DFT results

crystal; symmetry; system; functional; remark; result
monoclinic InAsS; P21/m; Cd_{In} defect, substitution level 1/8; MS-PBEl; -; calculated energy separation between the highest filled and lowest empty states 0.000 eV
rhombohedral Ge3Te4; R-3m; -; BEEF-vdW; -; formation enthalpy 0.0 eV per atom
tetragonal LaTi2Rh2; I4/mmm; Ba_{La} defect, substitution level 1/5; r2SCAN meta-GGA; -; electronic density of states near the Fermi level (within about 0.4 eV) 0.890 states/eV per atom
cubic Ru3Sn7; Im-3m; Si_{Sn} defect (7-fold site), substitution level 1/28; HSE06 hybrid DFT; doubtful: the cell isn't fully relaxed; ΔE_sub 0.1 eV
monoclinic TaNbO5; C2; Cl_{O} defect (site 1 of 6), substitution level 1/20; SevenNet-0+D3(BJ) (machine-learned potential); -; ΔE_sub 3.0 eV
inverse trirutile WV2O6; -; -; PBEsol+DMFT; -; "largest screened d-shell local moment in the paramagnetic phase 1.909 μ_B; maximum short-time (τ = 0) d-shell moment 2.153 μ_B"
glaserite-type Cs3NaMo2O8; -; -; SOGGA11; -; "calculated largest eigenvalue gap in the neighborhood of the Fermi level 4.778 eV; calculated energy separation between the highest filled and lowest empty states 4.778 eV"
Ba2SrV2O8; R-3m; neutral V vacancy, 26-atom cell; r2SCAN meta-GGA; doubtful: the cell's symmetry or starting geometry may have kept it from a lower structure; "M_tot per cell 1 μ_B; maximum local spin moment 0.232 μ_B"
hexagonal Sr2AgCuAs2; P-6m2; neutral Ag_{Cu} defect, 24-atom simulation cell, with respect to the elemental phases; HSE06 hybrid DFT; doubtful: it includes the strain energy of another functional's geometry; defect formation energy 0.1 eV
CsKCdSn; Amm2; neutral K vacancy, 32-atom cell; r2SCAN meta-GGA; -; "mean radial shift ⟨Δr⟩ of the defect's first neighbours (negative if inward) -0.018 Å; largest displacement of a host atom 0.885 Å"
Rb3NiO2; -; (100) film, approx. thickness 9 Å, Cs instead of the outermost Rb; DFT (PBEsol); -; "average nearest-neighbor distance 2.188 Å; out-of-plane distance between the outermost atoms 7.341 Å; d_NN between a substituted site and the rest of the film 2.600 Å"
tetragonal Ag5Al4; I4/mmm; -; r²SCAN+rVV10; -; electronic density of states near the Fermi level (within about 0.2 eV) 0.308 states/eV per atom